bare β-Ga2O3(010), surface Ga atom (bonded to 5 O, and to O of the adsorbate; 1.6 Å below the adsorbate-free surface's top heavy atom) beside intact adsorbed HCOOH, coverage 0.73 per nm² | r2SCAN+rVV10 (remark: the surface is metastable, as it has a lower form; at best metastable, as a reacted form is lower; a bond of the surface opens) | min. Ga-O bond distance 1.90 Å | longest Ga-O bond distance 2.13 Å | Ga(surface)-O(adsorbate) bond distance 2.26 Å